Calculated properties

compound  symmetry  case  functional  remark  formation enthalpy [eV atom⁻¹]
Ga2In2SSe3  -  ultrathin sheet  PET-OMAD-S (machine-learned potential)  -  -0.5
CuPt-ordered copper gallium sulfide  -  -  PET-MAD-S 1.6 (machine-learned potential)  -  -0.5
TiNbSi2  Pmm2  -  DFT-PBE  doubtful: it includes the strain energy of another functional's geometry  -0.4
Hf2Sn2S7Se  No. 156  -  PET-OMat-S+D3(BJ) (machine-learned potential)  -  -1.1
ReMoS2Se2  No. 156  -  DFT-r2SCAN  doubtful: it includes the strain energy of another functional's geometry  -0.5
In2ZnSiO6  No. 123  -  DFT-PBEsol  -  -1.4
TaMn3RbO9  No. 188  -  PBE+U  -  -2.1
SnSi2C3  No. 186  -  DFT (LDA)  doubtful: it includes the strain energy of another functional's geometry  0.2
CsCaClI2  P4/mmm  -  DFT-PBE  -  -1.9
RuZnP2  No. 160  -  DFT-PBE  -  -0.1
FeRuSe4  No. 10  -  DFT (LDA)  -  -0.5
niobium phosphide (NbP)  No. 194  -  DFT-PBE  doubtful: it includes the strain energy of another functional's geometry  -0.8
B2NP  No. 156  -  RPBE  -  -0.2
Al5As3Sb2  No. 44  -  DFT-PBE  -  -0.3
Zr5Te4  No. 87  -  MACE-MPA-0 (machine-learned potential)  -  -0.9
Mn3S4  No. 227  -  DFT (LDA)  not the ground state; doubtful  -0.7
LiNaS2  No. 156  -  WC  -  -1.0
TaSe4  No. 124  -  vdW-DF-C09  -  -0.5
Na2Li2AsBr  R3m  -  PET-MAD-S 1.6 (machine-learned potential)  -  -1.0
AlGa2P2As  No. 156  -  PET-MAD-S 1.6 (machine-learned potential)  -  -0.6
Ag5Ti3  No. 123  -  DFT-PBE  doubtful: it includes the strain energy of another functional's geometry  0.1
ZnSnS2  No. 166  -  rev-vdW-DF2  -  -0.6
Ga2NiRh6Mn6  No. 227  -  DFT-PBE  -  -0.2
Hf2TiNb3N6  P3m1  -  PET-OMAD-S (machine-learned potential)  -  -1.6